DFT results

* sapphire (aluminium oxide), Cr at an interstitial site (Cr(i)): HSE06 (remark: a lower state may be missing; the guest may have taken a host atom's site; this method missed its lab check on levels) zero phonon line (electron capture at charge +3) 4.37 eV, relaxation energy (electron capture at charge +3) 2.34 eV, emission peak if radiative (electron capture at charge +3) 2.03 eV, emission width at 300 K (electron capture at charge +3) 0.94 eV
* InAl7N8 (Cm), W on In's site, an ordered alloy: r2SCAN with HSE06 band edges zero phonon line (hole capture at charge +1) 2.36 eV, relaxation energy (hole capture at charge +1) 0.75 eV, mean phonon energy (hole capture at charge +1) 88 meV, lower bound on the Huang Rhys factor (hole capture at charge +1) 8.5, classical barrier to nonradiative capture (hole capture at charge +1) 0.87 eV, emission width at 300 K (hole capture at charge +1) 0.62 eV
* ferroelectric orthorhombic zirconium oxide, K at an interstitial site (K(i)): r2SCAN with HSE06 band edges + a polaron self-interaction correction (remark: a lower state may be missing; the carriers may be the host's own) zero phonon line (hole capture at charge 0) 4.25 eV, relaxation energy (hole capture at charge 0) 1.03 eV, mean phonon energy (hole capture at charge 0) 61 meV, lower bound on the Huang Rhys factor (hole capture at charge 0) 16.9, classical barrier to nonradiative capture (hole capture at charge 0) 2.51 eV, emission width at 300 K (hole capture at charge 0) 0.65 eV
* 4H-carborundum, Co at an interstitial site (Co(i)): r2SCAN with HSE06 band edges (remark: a lower state may be missing; a charge may not be stable) zero phonon line (hole capture at charge 0) 1.68 eV, relaxation energy (hole capture at charge 0) 0.60 eV, emission width at 300 K (hole capture at charge 0) 0.49 eV
* h-boron nitride, Bi replacing B (BiB): r2SCAN+rVV10 with HSE06 band edges zero phonon line (hole capture at charge -2) 4.73 eV, relaxation energy (hole capture at charge -2) 0.74 eV, mean phonon energy (hole capture at charge -2) 80 meV, lower bound on the Huang Rhys factor (hole capture at charge -2) 9.2, classical barrier to nonradiative capture (hole capture at charge -2) 5.42 eV, emission width at 300 K (hole capture at charge -2) 0.60 eV
* rhombohedral aluminum trifluoride, N at an interstitial site (N(i)): HSE06 (remark: a lower state may be missing; this method missed its lab check on levels) zero phonon line (hole capture at charge -1) 7.01 eV, relaxation energy (hole capture at charge -1) 1.83 eV, mean phonon energy (hole capture at charge -1) 93 meV, lower bound on the Huang Rhys factor (hole capture at charge -1) 19.7, classical barrier to nonradiative capture (hole capture at charge -1) 3.66 eV, emission peak if radiative (hole capture at charge -1) 5.18 eV
* rhombohedral barium titanium oxide (R3m), Ga replacing Ti (GaTi): r2SCAN with HSE06 band edges + a polaron self-interaction correction (remark: a charge may not be stable; this method missed its lab check on levels) zero phonon line (electron capture at charge 0) 3.40 eV, relaxation energy (electron capture at charge 0) 0.86 eV, mean phonon energy (electron capture at charge 0) 54 meV, lower bound on the Huang Rhys factor (electron capture at charge 0) 15.8, classical barrier to nonradiative capture (electron capture at charge 0) 1.89 eV, emission width at 300 K (electron capture at charge 0) 0.57 eV
* sinoite (disilicon dinitride oxide), C replacing Si (CSi): r2SCAN with HSE06 band edges (remark: an unsure finite-size correction) zero phonon line (hole capture at charge -2) 5.12 eV, relaxation energy (hole capture at charge -2) 2.08 eV, mean phonon energy (hole capture at charge -2) 84 meV, lower bound on the Huang Rhys factor (hole capture at charge -2) 24.8, classical barrier to nonradiative capture (hole capture at charge -2) 1.11 eV, emission width at 300 K (hole capture at charge -2) 1.02 eV
* Cu2O (Pn-3m), N on O's site: HSE06 (remark: not checked against measurements) zero phonon line (electron capture at charge 0) 1.43 eV, relaxation energy (electron capture at charge 0) 0.04 eV, emission peak if radiative (electron capture at charge 0) 1.38 eV, emission width at 300 K (electron capture at charge 0) 0.11 eV
* 2H-WSe2 (P63/mmc), B on Se's site: DD-RSH-CAM zero phonon line (electron capture at charge 0) 1.24 eV, relaxation energy (electron capture at charge 0) 0.09 eV, mean phonon energy (electron capture at charge 0) 50 meV, lower bound on the Huang Rhys factor (electron capture at charge 0) 1.9, classical barrier to nonradiative capture (electron capture at charge 0) 3.53 eV, emission peak if radiative (electron capture at charge 0) 1.14 eV
* 3R-molybdenum(IV) sulfide, Co at an interstitial site (Co(i)): DD-RSH-CAM (remark: a lower state may be missing; this method missed its lab check on levels) zero phonon line (hole capture at charge +1) 0.92 eV, relaxation energy (hole capture at charge +1) 0.06 eV, emission peak if radiative (hole capture at charge +1) 0.86 eV, emission width at 300 K (hole capture at charge +1) 0.13 eV
* alpha-trisilicon tetranitride (P31c), C replacing Si (CSi), substitutional on Wyckoff letter c (multiplicity 6), nitrogen coordination number 4, mean neighbour distance 1.74 Å: r2SCAN with HSE06 band edges zero phonon line (hole capture at charge -1) 4.40 eV, relaxation energy (hole capture at charge -1) 1.10 eV, mean phonon energy (hole capture at charge -1) 74 meV, lower bound on the Huang Rhys factor (hole capture at charge -1) 14.9, classical barrier to nonradiative capture (hole capture at charge -1) 2.48 eV, emission width at 300 K (hole capture at charge -1) 0.71 eV
* GeSi3 (P-4m2), La on Si's site, an ordered alloy, on the 2g site with 2 Si + 2 Ge neighbours at a mean 2.38 Å: DD-RSH-CAM (remark: a charge may not be stable; this method missed its lab check on levels) zero phonon line (hole capture at charge -1) 0.48 eV, relaxation energy (hole capture at charge -1) 0.12 eV, mean phonon energy (hole capture at charge -1) 22 meV, classical barrier to nonradiative capture (hole capture at charge -1) 0.26 eV, emission peak if radiative (hole capture at charge -1) 0.36 eV, emission width at 300 K (hole capture at charge -1) 0.19 eV
* HfZrO4 (hafnium zirconate) (P21), Cr replacing Hf (CrHf), chemically ordered alloy: DD-RSH-CAM (remark: this method missed its lab check on levels) zero phonon line (hole capture at charge -2) 4.74 eV, relaxation energy (hole capture at charge -2) 1.57 eV, mean phonon energy (hole capture at charge -2) 60 meV, lower bound on the Huang Rhys factor (hole capture at charge -2) 26.1, classical barrier to nonradiative capture (hole capture at charge -2) 1.61 eV, emission peak if radiative (hole capture at charge -2) 3.17 eV
* cubic yttrium(III) oxide (Ia-3), Mo replacing Y (MoY), Wyckoff 8a site, 6-fold coordinated by O, mean neighbour distance 2.28 Å: DD-RSH-CAM zero phonon line (electron capture at charge +2) 3.79 eV, relaxation energy (electron capture at charge +2) 1.19 eV, mean phonon energy (electron capture at charge +2) 80 meV, lower bound on the Huang Rhys factor (electron capture at charge +2) 14.8, classical barrier to nonradiative capture (electron capture at charge +2) 1.42 eV, emission peak if radiative (electron capture at charge +2) 2.60 eV
* GaAl7N8 (Cm), interstitial Ru, an ordered alloy: DD-RSH-CAM (remark: a lower state may be missing; this method missed its lab check on levels) zero phonon line (hole capture at charge +1) 3.85 eV, relaxation energy (hole capture at charge +1) 1.13 eV, mean phonon energy (hole capture at charge +1) 78 meV, lower bound on the Huang Rhys factor (hole capture at charge +1) 14.5, classical barrier to nonradiative capture (hole capture at charge +1) 1.64 eV, emission peak if radiative (hole capture at charge +1) 2.72 eV